Crystal & Case & Theory & Remark & Energy barrier from the adsorbed state [eV] & Saddle-point energy relative to the separated reactants [eV] \\
\hline
m-ZrO2(-111) fluorinated to 18.0 F per nm² & ligand transfer F* + Hacac → acac* + HF, which hands acac to a top Zr atom (originally bonded to 5 F and 3 O), cell area 1.33 nm² & HSE06-D3(BJ)//r2SCAN+rVV10 & r2SCAN+rVV10 missed its lab check on barriers; the barrier may be largely the molecule's release from another site; the starting site has a lower form; the surface is metastable, as it has a lower form & 1.07 & -0.32 \\